First-principles data

1. a-InGaZnO$_4$ functionalized with OH at 6.9 groups/nm², C atom (in C5H8InO3; bonded to H and 2 C) of the adsorbed product of the step O-In(acac)2* + H2O → O-In(OH)(acac)* + Hacac (earlier: In(acac)3 binds at O-H and loses acac as Hacac), coverage 0.86 per nm²: PBEsol ΔSCF on r²SCAN+rVV10 geometries (remark: not checked against measurements; one small patch, and a learned potential made the glass; the surface is metastable, as it has a lower form; the product may have lower forms) core-level C 1s binding-energy shift (relative to C bonded to H and 2 C in gaseous In(acac)3) -0.61 eV
2. α-cristobalite SiO2(101) with 4.9 single silanols per nm², O atom (in Cl3HHfInO2; bonded to Hf and In) of the adsorbed product of the step In-O-H* + HfCl4 → In-O-HfCl3* + HCl (earlier: InMe3 binds at O-H and loses Me as CH4, then H2O replaces the grafted group's Me with OH, releasing CH4 (twice)), coverage 0.61 per nm²: r²SCAN on r²SCAN+rVV10 geometries (remark: the product may have lower forms) Bader effective charge of oxygen in the ground state -1.17 e, final-state partial charge on O from Bader analysis, including the charge of the core hole -0.70 e, core-hole-induced increase in the adsorbate's Bader electron count (overestimates CT) 0.16